Computed values

When the O atom (of those within 4 Å) whose 1s level changes most at an O vacancy holding two H (charge 0) in InGaZnO4 (amorphous, quench rate = 3 K/ps) is calculated with LAK on r2SCAN geometries (remark: such values missed their lab check; a learned potential made the glass; some sites include a lasting rearrangement of the glass), the size of the quadrupole coupling C_Q of ¹⁷O (mean over 7 sites) is 4.34 MHz, the size of the quadrupole coupling C_Q of ¹⁷O (lowest of 7 sites) is 2.03 MHz, the size of the quadrupole coupling C_Q of ¹⁷O (highest of 7 sites) is 5.73 MHz and the scatter (1σ) of the size of the quadrupole coupling C_Q of ¹⁷O (over 7 sites) is 1.50 MHz.